Simulation summary

## RhS2Te (No. 12)
DFT-PBEsol results
N(E) within ~0.2 eV of EF: 0.311 states/eV per atom
mean Fermi speed: 5.996 10⁵ m/s

## Cl3Cs2Tl (No. 71)
AM05 results
remark: doubtful
orientationally averaged effective hole mass (harmonic average): 1.503 m_0

## NbTiZn2 (No. 123), uniaxial strain ε = -1% along [100]
PET-MAD-S 1.6 (machine-learned potential) results
volume per atom: 15 A^3/atom

## AuCu (No. 191)
DFT (r2SCAN) results
min. optical phonon freq. at Γ (imag. as negative): -42.68 cm⁻¹

## CN3VW3 (No. 187)
PET-OMAD-S (machine-learned potential) results
bulk modulus: 357 GPa

## Cd2MgSeTe2 (No. 5)
optPBE-vdW results
theoretical E_gap: 0.3 eV

## InKSe4Zn2 (No. 23)
PET-OMat-S+D3(BJ) (machine-learned potential) results
ΔEf: -0.6 eV atom⁻¹

## Al2NP (No. 115), uniaxial strain ε = -2.4% along [100]
TASK results
theoretical E_gap: 0.0 eV

## In3S6Sc (No. 146)
DFT (r2SCAN) results
lattice parameter a: 6.570 Å
c-axis lattice parameter: 17.69 Å
volumetric mass density: 4.382 g/cm^3
mean distance to the closest neighbouring atom: 2.562 Å

## TiGeN2O (Cc)
AM05 results
mean electronic dielectric constant ε∞: 4.879
long-wavelength refractive index n∞ averaged over polarisation directions: 2.209

## Ta3W6NbCo2 (Immm)
DFT (r2SCAN) results
volumetric mass density: 16.22 g/cm^3
mean distance to the closest neighbouring atom: 2.702 Å
lattice parameter a: 4.464 Å
lattice parameter b: 8.964 Å
c-axis lattice parameter: 9.500 Å
average nearest-neighbor distance at the 8-coordinate Co site: 2.714 Å

## C40 VSi2 (P6422)
SevenNet-l3i5 (machine-learned potential) results
ΔEf: -0.5 eV atom⁻¹
experiment: formation enthalpy = -30 kcal/mol (298 K)

## Co3Mn4Ni (No. 123)
LDA (VWN) results
N(E) within ~0.2 eV of EF: 0.939 states/eV per atom
near-EF spin polarization: 59.85 %
largest atomic spin magnetic moment: 3.083 μB

## GaGeO3 (No. 162)
DFT-PBEsol results
bulk modulus: 126 GPa

## BiCaLi (No. 139)
hybrid DFT (HSE06) results
volume per atom: 28 A^3/atom

## CoNi5 (No. 65)
vdW-DF2 results
ΔEf: 0.0 eV atom⁻¹